Calculated properties

With SCAN, we obtain for NbTa (space group P4/mmm) a volume of 18.2 Å³/atom. With GGA-PBEsol, we obtain for ordered In$_{0.5}$Ga$_{0.5}$N (space group P$\bar{4}$m2) (-1% uniaxial strain along [100]) a volume of 13.2 Å³/atom.